DFT results

crystal & space group & case & experimental value & functional & result \\
\hline
Au4SnSb & R3 & at 6 GPa & - & DFT-PBE & calculated bandgap energy 0.00 eV \\
Cu$_2$InScO$_4$ & P$\bar{3}$1m & +1.5% [0001] uniaxial strain & - & DFT-PBE & average electron effective mass 0.61 m₀ \\
Bi$_3$SbSe$_6$ & - & ultrathin sheet & - & DFT (LDA) & average nearest-neighbor distance 2.822 Å; distance between the outermost atomic planes 6.923 Å; a-axis lattice constant 4.042 Å; cell length b 7.012 Å; avg. 1NN shell distance (Se site) 2.907 Å \\
NiAs-type NiBi & P6$_3$/mmc & +1% [0001] uniaxial strain & - & DFT-r2SCAN & mean strain normal to the load axis -0.370 % \\
CaMgGe$_2$Si$_2$ & R3m & -1.5% [1$\bar{1}$00] uniaxial strain & - & DFT-PBEsol & mean strain normal to the load axis 0.430 % \\
PbGeO$_2$ & P4/nmm & - & - & DFT (LDA) & ΔH$_f$ -1.21 eV atom⁻¹ \\
Ru2Pt & P63/mmc & - & - & DFT-r2SCAN & near-Fermi-level density of states (DOS, window half-width ≈ 0.2 eV) 1.109 states/eV per atom \\
MnFePdNi$_5$ & P4/mmm & biaxial ε$_∥$ = +1.6%, (100) plane & - & DFT-PBEsol & net spin moment 1.23 Bohr magnetons per atom \\
Be & P6$_3$/mmc & - & - & PBE+D3(BJ) & near-Fermi-level density of states (DOS, window half-width ≈ 0.2 eV) 0.049 states/eV per atom \\
Al$_2$O$_3$ & R$\bar{3}$ & - & Al2O3 (phase not stated): density 3.97 g/cm³ (298 K, fiber) & DFT-PBEsol & a-axis lattice constant 4.832 Å; c 13.49 Å; D$_{calc}$ 3.724 g cm⁻³; average nearest-neighbor distance 1.861 Å; minimum distance from O to its nearest neighbors 1.845 Å; d$_{max}$ from O to its first coordination shell 2.017 Å \\
RhCo$_2$Ni & Pmm2 & - & - & r2SCAN+rVV10 & net spin moment 1.36 Bohr magnetons per atom \\
rutile MgF2 & P42/mnm & - & bulk modulus 99.1 GPa & MACE-MPA-0 (machine-learned potential) & B$_0$ 87 GPa \\